Computed values

Task: estimate the HSE06 hybrid DFT result for the (10-10) face of SrPt2Ge in P63/mmc, hexagonal (7.5 Å film).
Answer: theoretical bandgap 0.00 eV

Task: estimate the HSE06 hybrid DFT result for the (111) surface of Pt3O4 in Pm-3n (4.8 Å film) (remark: doubtful).
Answer: theoretical bandgap 0.29 eV

Task: estimate the r2SCAN+SOC result for TiTa2NbMo4 in R-3m, rhombohedral.
Answer: theoretical bandgap 0.00 eV

Q: What does r2SCAN meta-GGA give for MnRh5Cu2 in I4/mmm?
A: The theoretical bandgap is 0.00 eV.

Q: What does DFT-LDA give for the (010) face of CoPTe in P21/c, monoclinic (5.8 Å film) (remark: doubtful: the gap is so narrow that the bands may be crossed or inverted)?
A: The theoretical bandgap is 0.06 eV.

Q: What does HSEsol give for the (010) face of GaAl2PSb2 in Cm, monoclinic (6.3 Å film)?
A: The theoretical bandgap is 0.68 eV.

Q: What does HSE06 hybrid DFT give for Cs3RbNi2Bi4 in Amm2?
A: The theoretical bandgap is 0.91 eV.

Q: What does HSE06 hybrid DFT give for the (010) face of SrCa5Zn6 in Cmmm, orthorhombic (7.8 Å film)?
A: The theoretical bandgap is 0.00 eV.